Computed values

At the r2SCAN+rVV10 level, a (001)-oriented surface of S3Sb4Se3 (#26) (outermost layer Se, subsurface Sb, from the bulk band edges) shows an electron affinity (EA) of 4.17 eV. At the DFT-HSE06 level, a (02-21)-oriented surface of F6IrK (#148) (outermost layer F, subsurface a half-occupied layer of K and F, from the bulk band edges) shows an electron affinity (EA) of 6.34 eV. At the DFT-r2SCAN level, a (001)-oriented surface of Bi3NbO7 (#20) (outermost layer O, subsurface O and BiNb, from the bulk band edges) shows an electron affinity (EA) of 3.51 eV. According to DFT-HSE06, a (-212)-oriented surface of Ge7Si25 (#1) (outermost layer Ge5Si11, subsurface Ge2Si14, from the bulk band edges) has an electron affinity (EA) of 4.20 eV. At the DFT-HSE06 level, a (10-1)-oriented surface of Ca2MgO6W (#14) (outermost layer O, subsurface O, from the bulk band edges) shows an electron affinity (EA) of 3.16 eV. At the DFT-r2SCAN level, a (10-10)-oriented surface of O2Pr2Se (#164) (outermost layer a half-occupied layer of Se, subsurface PrO, from the bulk band edges) (remark: 4f levels left out) shows an electron affinity (EA) of 3.13 eV. According to DFT-HSE06, a (110)-oriented surface of rock-salt NY (#225) (outermost layer a half-occupied layer of NY, subsurface NY, from the bulk band edges) has an electron affinity (EA) of 2.64 eV. According to DFT-r2SCAN, a (014)-oriented surface of P2PtSi3 (#1) (outermost layer Si0.5P0.5 (out of P2PtSi3), subsurface P2PtSi3, from the bulk band edges) has an electron affinity (EA) of 4.80 eV. According to r2SCAN+rVV10, a (10-10)-oriented surface of K3P (#194) (outermost layer a half-occupied layer of K, subsurface K2P, from the bulk band edges) has an electron affinity (EA) of 1.50 eV. According to DFT-HSE06, a (110)-oriented surface of AlGa7O12 (#2) (outermost layer Ga3AlO8, subsurface 4 Ga, from the bulk band edges) has an electron affinity (EA) of 3.58 eV. According to r2SCAN+rVV10, a (11-1)-oriented surface of AgInSeTe (#9) (outermost layer Te, subsurface In, Te and In, from the bulk band edges) has an electron affinity (EA) of 4.84 eV. At the DFT-HSE06 level, the (01-12) surface of Mn2AlCr3Se8 (R-3m) (ending in half a plane of Mn over 2 Se and AlCr, from the bulk band edges) shows an electron affinity (EA) of 4.61 eV. At the DFT-HSE06 level, a (110)-oriented surface of CdMgSe4Zn2 (#121) (outermost layer Zn2Se2, subsurface MgCdSe2, from the bulk band edges) shows an electron affinity (EA) of 4.16 eV. According to r2SCAN+rVV10, a (110)-oriented surface of Al4MnSe8Zn (#81) (outermost layer MnAlSe2 (out of ZnMnAl2Se4), subsurface Al2Se4, from the bulk band edges) has an electron affinity (EA) of 4.07 eV. According to DFT-r2SCAN, the (101) surface of zavaritskite (BiOF) (P4/nmm) (ending in Bi over O, from the bulk band edges) has an electron affinity (EA) of 1.76 eV. At the DFT-r2SCAN level, the (110) surface of Ag2CuPSe4 (I-4) (ending in Se over AgCu, from the bulk band edges) shows an electron affinity (EA) of 5.38 eV. According to DFT-HSE06, the (001) surface of InTa3O9 (P21/m) (ending in 2 O over In, from the bulk band edges) has an electron affinity (EA) of 3.85 eV. According to DFT-HSE06, the (110) surface of Rb2B12H12 (Fm-3) (ending in H (out of B2H3) over 2 H, B, B2H2 (out of B2H3) and B2H, from the bulk band edges) has an electron affinity (EA) of 1.42 eV. According to DFT-HSE06, a (010)-oriented surface of As4Ca3Ge2 (#14) (outermost layer Ca2As2, subsurface Ge, from the bulk band edges) has an electron affinity (EA) of 3.33 eV. According to r2SCAN+rVV10, a (111)-oriented surface of MnSe4Y2 (#227) (outermost layer a half-occupied layer of Y, subsurface Mn, from the bulk band edges) has an electron affinity (EA) of 3.51 eV. At the r2SCAN+U level, a (111)-oriented surface of Ba4FeO8Ta (#65) (outermost layer O, subsurface 2 Ba, from the bulk band edges) shows an electron affinity (EA) of 1.40 eV. According to DFT-HSE06, a (10-12)-oriented surface of As2SrZn2 (#164) (outermost layer a half-occupied layer of Sr, subsurface Zn, from the bulk band edges) has an electron affinity (EA) of 2.18 eV. At the DFT-HSE06 level, a (010)-oriented surface of AsCaSbSrZn (#36) (outermost layer Sr, subsurface As, from the bulk band edges) shows an electron affinity (EA) of 0.97 eV. At the DFT-HSE06 level, a (010)-oriented surface of HfMgO6Y2 (#14) (outermost layer a half-occupied layer of O, subsurface a half-occupied layer of O and YO, from the bulk band edges) shows an electron affinity (EA) of 1.69 eV. At the DFT-r2SCAN level, a (11-1)-oriented surface of AsBe2Ge2P3 (#5) (outermost layer P, subsurface BeGe, from the bulk band edges) shows an electron affinity (EA) of 4.45 eV. According to DFT-HSE06, the (111) surface of SrZrF6 (Cmme) (ending in F (out of SrF) over F, F, Sr (out of SrF) and ZrF, from the bulk band edges) has an electron affinity (EA) of 2.00 eV. At the DFT-r2SCAN level, the (10-17) surface of NaNbN2 (R-3m) (ending in half a plane of Na over N, from the bulk band edges) shows an electron affinity (EA) of 1.95 eV. At the r2SCAN+rVV10 level, a (104)-oriented surface of BeH4O4P2 (#92) (outermost layer H, subsurface H4O, from the bulk band edges) shows an electron affinity (EA) of 0.77 eV. At the r2SCAN+rVV10 level, a (100)-oriented surface of Se3Zr (#11) (outermost layer Se, subsurface Se and Zr, from the bulk band edges) shows an electron affinity (EA) of 4.63 eV. According to r2SCAN+rVV10, a (01-2)-oriented surface of As2F12Pd (#2) (outermost layer 2 F, subsurface 4 F, from the bulk band edges) has an electron affinity (EA) of 7.48 eV. According to r2SCAN+rVV10, a (110)-oriented surface of Br10O4Pb9 (#85) (outermost layer a half-occupied layer of PbBr, subsurface Br, from the bulk band edges) has an electron affinity (EA) of 3.61 eV. According to DFT-r2SCAN, a (110)-oriented surface of AgCu2PSe4 (#121) (outermost layer AgPSe2, subsurface Se, from the bulk band edges) has an electron affinity (EA) of 5.14 eV.